Computed values

Compound, Symmetry, System, Theory, Result
(1 0 0) GeHfTe surface, P4/nmm, 9.6 Å film, rev-vdW-DF2, calculated band-gap energy 0.00 eV
NbS10Sn2Ti2, C2/m, "isolated sheet, 1 layer", r²SCAN+D3(BJ), E_form -0.99 eV per atom
PdAl, P213, "Co substituting for Al, 1 in 16", GGA-PBEsol, density of states within about 0.4 eV of the Fermi energy 0.392 states/eV per atom; spin polarisation of the electronic states near the Fermi level -17.56 %; total spin moment per cell 2.451 Bohr magnetons; largest atomic spin magnetic moment 1.859 Bohr magnetons
(1 0 0) NO5Sc5 surface, C2/m, 14.0 Å film, HISS, work function 2.51 eV